Ti3O3N2 (Cmcm, #63) was studied in r2SCAN+rVV10, where its net magnetization equals 0.00 μB per atom. Within r2SCAN, a neutral Co vacancy in Mn2Co3Si (P-3m1) is found to have a M_tot(with vacancy) − M_tot(pristine) of -2.75 μ_B.